DFT results

compound & symmetry & case & functional & remark & result & experimental value \\
\hline
zinc-blende indium antimonide & - & (110) face, 4.6 Å film & WC & doubtful: it includes the strain energy of another functional's geometry & surface energy 0.4 J m⁻² & - \\
tetragonal magnesium fluoride & - & (001) face, 7.5 Å film & r2SCAN meta-GGA & - & ionization potential (IP) 8.2 eV & - \\
MgHgI4 & P21/m & - & PET-OMAD-S+D3(BJ) (machine-learned potential) & - & mean atomic volume 36 Å3/atom & - \\
L10 FeNi & P4/mmm & (110) face, 8.7 Å film & DFT (PBEsol) & - & near-Fermi-level density of states (DOS, window half-width ≈ 0.2 eV) 0.855 states/eV per atom; spin polarization near E_F -61.02 %; maximum atom-resolved spin moment 2.922 μ_B & - \\
HfZrC2 & P4/mmm & - & DFT (PBE) & - & mean atomic volume 13 Å3/atom & - \\
WSSe & - & substitutional iodine on the selenium site (ISe) in a sheet, 1 in 12 & DFT-LDA & doubtful & work function φ 4.5 eV & - \\
HfZrAl & Ima2 & - & DFT-LDA & - & lattice parameter a 5.175 Å; b-axis length 6.702 Å; unit-cell parameter c 6.708 Å & - \\
Mg2Zn2SSe3 & P3m1 & substitutional phosphorus on the sulfur site (PS), 1 in 4 & r2SCAN meta-GGA & - & substitution energy E_sub 3.4 eV & - \\
Ba2Sr4PbSnO2 & P-4m2 & - & SevenNet-0+D3(BJ) (machine-learned potential) & - & B_0 44 GPa & - \\
epsilon-FeSi & P213 & (001) surface, 4.4 Å film & optB86b-vdW & doubtful & work function φ 4.8 eV & - \\
SnSiO4 & Cmmm & - & HSE06@PBE & - & calculated E_gap 4.0 eV & - \\
HfMoC & P3m1 & - & WC & - & near-Fermi-level density of states (DOS, window half-width ≈ 0.4 eV) 0.608 states/eV per atom & - \\
LiPtAl2 & Fm-3m & neutral Al vacancy, 32-atom cell & revTPSS & - & near-Fermi-level density of states (DOS, window half-width ≈ 0.4 eV) 0.279 states/eV per atom & - \\
HfZr3O8 & Pmm2 & neutral oxygen vacancy (VO) (site 2 of 6), 24-atom cell, from the pure elements & DFT (PBE) & doubtful: it includes the strain energy of another functional's geometry & formation energy 5.7 eV & - \\
Ga4AlAs5 & Cm & - & MACE-MPA-0 (machine-learned potential) & - & polycrystalline shear modulus in the Voigt-Reuss-Hill approximation 33.77 GPa; VRH Young's modulus 87.01 GPa & - \\
zinc-blende cadmium selenide & - & (110) face, 10.9 Å film & PBE+D4 & - & ionization potential (IP) 5.7 eV & CdSe (phase not stated): ionisation energy 6.62 eV (single crystal, (110) face, 1x1 surface) \\